With PBE, we obtain for ordered In0.2Ga0.4Al0.4As0.8P0.2 in Cm an As–neighbour distance averaged over the 4 closest atoms of 2.524 angstrom and a P–neighbour distance averaged over the 4 closest atoms of 2.422 angstrom.